Calculated properties

[r2SCAN meta-GGA] Ta4N3 (No. 139), Nb(i), vacancy-ordered B1 superstructure: QTAIM atomic charge q(Nb) = 1.08 e, Nb site moment, m(Nb) = 0 μ_B, defect relaxation volume = 21.4 Å^3, shortest Nb-N interatomic distance = 2.08 Å, shortest Nb-Ta interatomic distance = 2.36 Å
[r2SCAN meta-GGA] WN (No. 221), Nb(i): QTAIM atomic charge q(Nb) = 1.76 e, Nb site moment, m(Nb) = 0 μ_B, defect relaxation volume = 8.8 Å^3, shortest Nb-N interatomic distance = 2.16 Å